Computed values

[DFT (r2SCAN)] Ba2B2O5 (barium pyroborate) in Pbcn, No. 60: elongation of the equilibrium crystal shape = 1.01, flatness of the Wulff polyhedron = 1.05, relative area of the most exposed facet family in the Wulff construction = 26 %, average surface energy of the equilibrium crystal shape = 0.67 J m-2, formation energy at a particle size of 5 nm = -2.881 eV/atom, sphericity of the equilibrium crystal shape = 0.93
[DFT (r2SCAN)] Ba2LaC10O3 in P21/c, No. 14: elongation of the equilibrium crystal shape = 1.13, flatness of the Wulff polyhedron = 6.48, relative area of the most exposed facet family in the Wulff construction = 69 %, average surface energy of the equilibrium crystal shape = 0.64 J m-2, formation energy at a particle size of 5 nm = -0.997 eV/atom, sphericity of the equilibrium crystal shape = 0.54
[r2SCAN+rVV10] In2V3Cl8 in C2/m, No. 12: elongation of the equilibrium crystal shape = 1.14, flatness of the Wulff polyhedron = 3.01, relative area of the most exposed facet family in the Wulff construction = 58 %, average surface energy of the equilibrium crystal shape = 0.21 J m-2, formation energy at a particle size of 5 nm = -1.435 eV/atom
[r2SCAN+rVV10] CsK5Mg6F18 in P4/mmm, No. 123: elongation of the equilibrium crystal shape = 1, flatness of the Wulff polyhedron = 1.46, average surface energy of the equilibrium crystal shape = 0.57 J m-2, formation energy at a particle size of 5 nm = -3.534 eV/atom
[DFT (r2SCAN)] WSi2O7 in P42212 (remark: with most of the surface rearranged): elongation of the equilibrium crystal shape = 1, flatness of the Wulff polyhedron = 2.59, relative area of the most exposed facet family in the Wulff construction = 46 %, average surface energy of the equilibrium crystal shape = 0.99 J m-2, formation energy at a particle size of 5 nm = -2.561 eV/atom, sphericity of the equilibrium crystal shape = 0.81
[r2SCAN+rVV10] Cs2K2Mg3F10 in I4/mmm, No. 139: elongation of the equilibrium crystal shape = 1, flatness of the Wulff polyhedron = 1.54, relative area of the most exposed facet family in the Wulff construction = 45 %, average surface energy of the equilibrium crystal shape = 0.44 J m-2, formation energy at a particle size of 5 nm = -3.422 eV/atom, sphericity of the equilibrium crystal shape = 0.82
[DFT (r2SCAN)] Hf2ZrPbB5 in Cmcm, No. 63: elongation of the equilibrium crystal shape = 1.12, flatness of the Wulff polyhedron = 7.98, relative area of the most exposed facet family in the Wulff construction = 82 %, average surface energy of the equilibrium crystal shape = 0.62 J m-2, sphericity of the equilibrium crystal shape = 0.48
[DFT (r2SCAN)] orthorhombic perovskite yttrium orthoscandate: elongation of the equilibrium crystal shape = 1.04, flatness of the Wulff polyhedron = 1.04, relative area of the most exposed facet family in the Wulff construction = 63 %, average surface energy of the equilibrium crystal shape = 1.40 J m-2, formation energy at a particle size of 5 nm = -3.714 eV/atom, sphericity of the equilibrium crystal shape = 0.93
[DFT (r2SCAN)] HoSc3Se in Cmcm, No. 63: elongation of the equilibrium crystal shape = 1.15, flatness of the Wulff polyhedron = 1.06, relative area of the most exposed facet family in the Wulff construction = 19 %, average surface energy of the equilibrium crystal shape = 1.02 J m-2, formation energy at a particle size of 5 nm = -0.488 eV/atom, sphericity of the equilibrium crystal shape = 0.95
[DFT (r2SCAN)] ordered Hf0.5Zr0.5O2 in P21, No. 4: elongation of the equilibrium crystal shape = 1.01
[r2SCAN+rVV10] Na6Ba2SrTe6 in P-3m1, No. 164: elongation of the equilibrium crystal shape = 1, flatness of the Wulff polyhedron = 1.31, relative area of the most exposed facet family in the Wulff construction = 75 %, average surface energy of the equilibrium crystal shape = 0.32 J m-2, formation energy at a particle size of 5 nm = -1.388 eV/atom, sphericity of the equilibrium crystal shape = 0.84
[DFT (r2SCAN)] Ta3S2 in Aem2: elongation of the equilibrium crystal shape = 1.89, flatness of the Wulff polyhedron = 3.88, relative area of the most exposed facet family in the Wulff construction = 71 %, average surface energy of the equilibrium crystal shape = 0.47 J m-2, formation energy at a particle size of 5 nm = -0.768 eV/atom, sphericity of the equilibrium crystal shape = 0.58